GeSiS₄ (I4̄) (+1.2% uniaxial strain parallel to [110]) was studied in MACE-MPA-0+D3(BJ) (machine-learned potential), where its mean atomic volume equals 22.4 A^3/atom.